Compound & System & Theory & Remark & ¹⁴N Fermi contact hyperfine constant [MHz] & ¹⁴N dipolar HFCC A_dip (A∥ = A_iso + 2A_dip) [MHz] \\
\hline
w-AlN & Li substituting for Al (LiAl), charge +1, spin 3/2, about C3v symmetry, nucleus: N with 4 Al at 1.88 to 1.90 Å, 2.93 Å from the atom with the most spin, mean of 6 alike & r2SCAN on HSE06 geometries & in a test radical the isotropic part was over 25% off the all-electron value & 1.12 & 0.96 \\